{"formula": "HfSiO₄ (hafnium silicate)", "sg": "I4₁/amd", "case": "complex of a P substitutional on Si and a Ti substitutional on Hf, charge -2, spin 1/2, about C1 symmetry, nucleus: Ti with 7 O at 2.05 to 2.55 Å, part of the defect and with the most spin", "xc": "r²SCAN on HSE06 geometries", "remark": "transition-metal guests' couplings missed their lab check; the orbital term is left out, and may be large; in a test radical the isotropic part was over 25% off the all-electron value", "⁴⁷Ti anisotropic hyperfine coupling b (A∥ = a + 2b) [MHz]": 17.2}
{"formula": "rutile titanium dioxide", "case": "complex of a F substitutional on O and a F substitutional on O, charge 0, spin 1, about C2 symmetry, nucleus: Ti with 6 O at 1.87 to 2.03 Å, 2.87 Å from the atom with the most spin, mean of 2 alike", "xc": "PBEsol on HSE06 geometries", "remark": "hardly checked against measurements for such a metal; the orbital term is left out, and may be large", "⁴⁷Ti anisotropic hyperfine coupling b (A∥ = a + 2b) [MHz]": -0.80}